Simulation summary

Q: What does r²SCAN give for rhombohedral Ba₅Sr₂In₅ [R-3m]?
A: The barium 5p occupation number per atom is 6.0, the E_F-referenced center of mass of the occupied Ba 5p partial DOS is -14.39 eV, the indium 5s occupation number per atom is 1.7, the E_F-referenced center of mass of the occupied In 5s partial DOS is -5.09 eV, the indium 5p occupation number per atom is 2.9 and the E_F-referenced center of mass of the occupied In 5p partial DOS is -1.03 eV.

Q: What does r2SCAN+rVV10 give for orthorhombic Cs₂KYAs₂ [Ibam]?
A: The cesium 5p occupation number per atom is 5.9, the occupied Cs 5p band center relative to the valence band maximum is -9.60 eV, the potassium 3p occupation number per atom is 6.0, the occupied K 3p band center relative to the valence band maximum is -14.42 eV, the yttrium 4d occupation number per atom is 1.9 and the arsenic 4s occupation number per atom is 1.7.

Q: What does r²SCAN give for rhombohedral Rb₄SrF₆ [R-3c]?
A: The rubidium 4p occupation number per atom is 6.0, the occupied Rb 4p band center relative to the valence band maximum is -7.26 eV, the fluorine 2p occupation number per atom is 5.8 and the occupied F 2p band center relative to the valence band maximum is -0.40 eV.

Q: What does r²SCAN give for tetragonal VRu₂Pt [P4/mmm]?
A: The vanadium 3d occupation number per atom is 3.8, the E_F-referenced center of mass of the occupied V 3d partial DOS is -2.23 eV, the ruthenium 4d occupation number per atom is 7.2, the E_F-referenced center of mass of the occupied Ru 4d partial DOS is -2.80 eV, the platinum 5d occupation number per atom is 8.7 and the E_F-referenced center of mass of the occupied Pt 5d partial DOS is -4.40 eV.

Task: estimate the r²SCAN result for triclinic TlHg₂InF₈ [P-1].
Answer: indium 5s occupation number per atom 0.4, occupied In 5s band center relative to the valence band maximum -6.05 eV, indium 5p occupation number per atom 0.5, occupied In 5p band center relative to the valence band maximum -4.39 eV, fluorine 2p occupation number per atom 5.6 and occupied F 2p band center relative to the valence band maximum -3.54 eV

Q: What does r2SCAN+rVV10 give for RbHgI [P4/nmm]?
A: The rubidium 4p occupation number per atom is 6.0, the occupied Rb 4p band center relative to the valence band maximum is -10.43 eV, the mercury 5d occupation number per atom is 10, the occupied Hg 5d band center relative to the valence band maximum is -5.49 eV, the iodine 5p occupation number per atom is 5.7 and the occupied I 5p band center relative to the valence band maximum is -1.40 eV.

Q: What does r2SCAN+rVV10 give for triclinic C₁₆H₁₇AlBrNS [P-1]?
A: The carbon 2p occupation number per atom is 3.0, the occupied C 2p band center relative to the valence band maximum is -4.28 eV, the sulfur 3p occupation number per atom is 3.7, the occupied S 3p band center relative to the valence band maximum is -3.80 eV, the bromine 4p occupation number per atom is 5.0 and the occupied Br 4p band center relative to the valence band maximum is -2.41 eV.

Q: What does r²SCAN give for Hf2TiAuN [P4/mmm]?
A: The nitrogen 2p occupation number per atom is 4.1 and the E_F-referenced center of mass of the occupied N 2p partial DOS is -5.63 eV.

Q: What does r²SCAN give for tetragonal La₂MnNi₃Sb₄ [P-4m2]?
A: The nickel 3d occupation number per atom is 9.0, the E_F-referenced center of mass of the occupied Ni 3d partial DOS is -1.96 eV, the antimony 5s occupation number per atom is 1.6, the E_F-referenced center of mass of the occupied Sb 5s partial DOS is -10.17 eV, the antimony 5p occupation number per atom is 3.6 and the E_F-referenced center of mass of the occupied Sb 5p partial DOS is -3.80 eV.

Q: What does r2SCAN+rVV10 give for monoclinic BiInS₃ [P2₁/m]?
A: The bismuth 6s occupation number per atom is 1.9, the occupied Bi 6s band center relative to the valence band maximum is -9.88 eV, the bismuth 6p occupation number per atom is 2.2, the indium 5s occupation number per atom is 0.9, the occupied In 5s band center relative to the valence band maximum is -5.91 eV and the indium 5p occupation number per atom is 1.6.

Task: estimate the r²SCAN result for PuAu2Si2 [I4/mmm].
Answer: plutonium 6d occupation number per atom 2.5, E_F-referenced center of mass of the occupied Pu 6d partial DOS -3.70 eV, plutonium 5f occupation number per atom 5.5, E_F-referenced center of mass of the occupied Pu 5f partial DOS -0.87 eV, gold 5d occupation number per atom 9.5 and E_F-referenced center of mass of the occupied Au 5d partial DOS -5.65 eV

Task: estimate the r²SCAN result for trigonal Ba₂Ag₁₂Sb₇ [P-3].
Answer: antimony 5p occupation number per atom 4.1 and E_F-referenced center of mass of the occupied Sb 5p partial DOS -2.72 eV

Task: estimate the r²SCAN result for orthorhombic Gd₄Zn₃Si₅ [Pmm2].
Answer: silicon 3p occupation number per atom 3.2 and E_F-referenced center of mass of the occupied Si 3p partial DOS -3.26 eV

Q: What does r2SCAN+rVV10 give for monoclinic SnGeSe₃ [P2₁/c]?
A: The tin 5s occupation number per atom is 1.9, the occupied Sn 5s band center relative to the valence band maximum is -5.37 eV, the tin 5p occupation number per atom is 1.7, the germanium 4s occupation number per atom is 1.3, the occupied Ge 4s band center relative to the valence band maximum is -9.81 eV and the germanium 4p occupation number per atom is 2.2.

Task: estimate the r2SCAN+rVV10 result for monoclinic Na₃Bi₂UTe₆ [C2/m].
Answer: bismuth 6s occupation number per atom 2.0, occupied Bi 6s band center relative to the valence band maximum -11.50 eV, bismuth 6p occupation number per atom 2.5, uranium 6d occupation number per atom 2.0, uranium 5f occupation number per atom 3.2 and occupied U 5f band center relative to the valence band maximum -0.15 eV

Q: What does r2SCAN+rVV10 give for monoclinic BaAg₂SiSe₂S₂ [C2]?
A: The silver 4d occupation number per atom is 9.8, the occupied Ag 4d band center relative to the valence band maximum is -4.27 eV, the barium 5p occupation number per atom is 6.0, the occupied Ba 5p band center relative to the valence band maximum is -13.56 eV, the silicon 3p occupation number per atom is 2.2 and the selenium 4p occupation number per atom is 4.9.

Q: What does r²SCAN give for Hf4NbRu5 [P4/mmm]?
A: The hafnium 5d occupation number per atom is 2.9, the E_F-referenced center of mass of the occupied Hf 5d partial DOS is -3.32 eV, the niobium 4d occupation number per atom is 4.0, the E_F-referenced center of mass of the occupied Nb 4d partial DOS is -3.46 eV, the ruthenium 4d occupation number per atom is 7.3 and the E_F-referenced center of mass of the occupied Ru 4d partial DOS is -3.21 eV.

Task: estimate the r²SCAN result for tetragonal CaB₄ [P4/mbm].
Answer: boron 2p occupation number per atom 2.6 and E_F-referenced center of mass of the occupied B 2p partial DOS -4.43 eV

Task: estimate the r²SCAN result for cubic YFe₄Ga [F-43m].
Answer: gallium 4p occupation number per atom 2.6 and E_F-referenced center of mass of the occupied Ga 4p partial DOS -2.99 eV

Q: What does r²SCAN give for monoclinic NaSi [C2/c]?
A: The silicon 3p occupation number per atom is 3.1 and the occupied Si 3p band center relative to the valence band maximum is -2.07 eV.

Q: What does r²SCAN give for cubic Ca₁₂Zn₆Sn [Im-3]?
A: The zinc 3d occupation number per atom is 10, the E_F-referenced center of mass of the occupied Zn 3d partial DOS is -7.39 eV, the tin 5s occupation number per atom is 1.8, the E_F-referenced center of mass of the occupied Sn 5s partial DOS is -7.08 eV, the tin 5p occupation number per atom is 4.5 and the E_F-referenced center of mass of the occupied Sn 5p partial DOS is -1.72 eV.

Task: estimate the r2SCAN+rVV10 result for VS2 [R-3m].
Answer: vanadium 3d occupation number per atom 3.7, E_F-referenced center of mass of the occupied V 3d partial DOS -2.98 eV, sulfur 3p occupation number per atom 4.4 and E_F-referenced center of mass of the occupied S 3p partial DOS -3.50 eV

Q: What does r²SCAN give for CaAg4ZnIn2 [R-3m]?
A: The indium 5p occupation number per atom is 2.9 and the E_F-referenced center of mass of the occupied In 5p partial DOS is -2.67 eV.

Q: What does r²SCAN give for monoclinic Y₃Pd₄In₂ [C2/m]?
A: The yttrium 4d occupation number per atom is 1.9, the E_F-referenced center of mass of the occupied Y 4d partial DOS is -2.40 eV, the palladium 4d occupation number per atom is 9.3, the E_F-referenced center of mass of the occupied Pd 4d partial DOS is -3.37 eV, the indium 5s occupation number per atom is 1.2 and the E_F-referenced center of mass of the occupied In 5s partial DOS is -6.11 eV.